DFT results

Ti$_2$V$_2$Ir (space group I4/mmm) / PET-OMAD-S (machine-learned potential) / atomic volume 14 Å^3/atom
MgCd$_2$S$_3$ (space group Cmc2$_1$) / r2SCAN+rVV10+SOC (remark: doubtful: it includes the strain energy of another functional's geometry) / E$_{form}$ -1.1 eV/atom